CrCoGe (P6$_3$/mmc) (pair: Co Cr) was studied in a learned potential, where its ML-potential energy change for the most favourable interchange of two atoms (ML-relaxed cells, not DFT-relaxed) equals 0.53 eV and its MLIP energy of the most stable alternative ordering relative to the crystal (smallest cells, or any cell if clearly below the crystal, relaxed with the MLIP but not DFT) equals 61 meV per atom.